Q: What does r²SCAN give for B4 Fe1 Rh4 Y2 in Fmmm?
A: The ε2^inter(0.5 eV) is 24, the ε2^inter(0.75 eV) is 19, the ε2^inter(1 eV) is 36, the ε2^inter(1.25 eV) is 35, the ε2^inter(1.5 eV) is 31 and the ε2^inter(2 eV) is 24.

Q: What does r²SCAN give for YRuSn2 in Cmcm?
A: The ε2^inter(3 eV) is 15 and the ε2^inter(5 eV) is 11.

Task: estimate the r²SCAN result for Al3 Mg2 Sn1 in R-3m.
Answer: ε2^inter(0.5 eV) 97, ε2^inter(0.75 eV) 78, ε2^inter(1 eV) 75, ε2^inter(1.25 eV) 50, ε2^inter(1.5 eV) 41 and ε2^inter(2 eV) 30

Task: estimate the r2SCAN+rVV10 result for Nb2PTe2 in R-3m.
Answer: ε2^inter(0.5 eV) 11, ε2^inter(0.75 eV) 6.1, ε2^inter(1 eV) 13, ε2^inter(1.25 eV) 22, ε2^inter(1.5 eV) 16 and ε2^inter(2 eV) 19

Q: What does r²SCAN give for Al2 Rh1 Sr1 in Cmcm?
A: The ε2^inter(3 eV) is 6.4 and the ε2^inter(5 eV) is 4.5.

Q: What does r²SCAN give for In5Ga2 in P-1?
A: The ε2^inter(3 eV) is 7.3 and the ε2^inter(5 eV) is 1.7.

Task: estimate the r²SCAN result for Mn1 P2 Pd7 in I4/mmm.
Answer: ε2^inter(3 eV) 12 and ε2^inter(5 eV) 6.5

Task: estimate the r²SCAN result for Ir1 Li2 N1 Pd1 in P4/mmm.
Answer: ε2^inter(3 eV) 9.1 and ε2^inter(5 eV) 3.3

Q: What does r²SCAN give for Bi1 Ge2 Pd7 in I4/mmm?
A: The ε2^inter(3 eV) is 11 and the ε2^inter(5 eV) is 7.1.

Task: estimate the r²SCAN result for Pd3 Pt2 Rh1 in P4/mmm.
Answer: ε2^inter(3 eV) 12 and ε2^inter(5 eV) 4.2

Q: What does r²SCAN give for Ag1 Au2 in I41/amd?
A: The ε2^inter(3 eV) is 7.0 and the ε2^inter(5 eV) is 4.3.

Task: estimate the r²SCAN result for Al12 Pt6 Sr1 in R-3m.
Answer: ε2^inter(0.5 eV) 36, ε2^inter(0.75 eV) 24, ε2^inter(1 eV) 24, ε2^inter(1.25 eV) 28, ε2^inter(1.5 eV) 31 and ε2^inter(2 eV) 25

Q: What does r²SCAN give for Pd9 Sc2 Y1 in P4/mmm?
A: The ε2^inter(3 eV) is 15 and the ε2^inter(5 eV) is 8.3.

Q: What does r2SCAN+rVV10 give for Ga2 In1 Se4 in P-42m?
A: The ε2^inter(0.5 eV) is 4.7, the ε2^inter(0.75 eV) is 4.3, the ε2^inter(1 eV) is 1.1, the ε2^inter(1.25 eV) is 0.29, the ε2^inter(1.5 eV) is 1.3 and the ε2^inter(2 eV) is 0.53.

Task: estimate the r²SCAN result for Ga1 Nb1 Ti2 in Cmcm.
Answer: ε2^inter(0.5 eV) 96, ε2^inter(0.75 eV) 66, ε2^inter(1 eV) 39, ε2^inter(1.25 eV) 29, ε2^inter(1.5 eV) 27 and ε2^inter(2 eV) 23

Task: estimate the r²SCAN result for Y12Pd5In in Immm.
Answer: ε2^inter(3 eV) 7.8 and ε2^inter(5 eV) 7.3